Q: What does PET-OMAD-S (machine-learned potential) give for CuGaSeTe (Cc)?
A: The volume is 24.1 Å³/atom.

Task: estimate the PET-MAD-S 1.6 (machine-learned potential) result for Hg2B (P42/mnm).
Answer: formation energy 0.73 eV/atom

Task: estimate the GGA-PBE result for ordered Cd0.6Hg0.4S0.6Se0.4 (R3m) ((0001) plane strained biaxially by -1.5%).
Answer: lowest optical phonon at the zone centre (negative if imaginary) 18.54 cm⁻¹

Task: estimate the GFN1-xTB (tight binding) result for Mo3SnS8 (Pmm2) (remark: doubtful: it relaxed to a cell whose proportions differ from the given one's by over 8%).
Answer: bulk modulus 52 GPa

Q: What does PET-OMat-S (machine-learned potential) give for Ti2NbN3 (P-3m1)?
A: The bulk modulus is 270 GPa.

Q: What does GGA-PBEsol give for ordered MoS1.25Se0.75 (P3m1) ((0001) plane strained biaxially by +2.4%)?
A: The calculated smallest direct gap is 1.030 eV.

Experimentally, MoB2 (phase not stated) has a Young's modulus of 569 GPa.
Task: estimate the SevenNet-0 (machine-learned potential) result for MoB2 (P6_3/mmc).
Answer: shear modulus (Hill average) 118.7 GPa, Young's modulus (Hill average) 315.7 GPa, elastic constant C11 470.7 GPa, elastic constant C12 214.0 GPa, elastic constant C13 217.2 GPa and elastic constant C33 553.6 GPa

Q: What does GGA-PBE give for In3Al (P-6m2)?
A: The calculated band gap is 0.00 eV.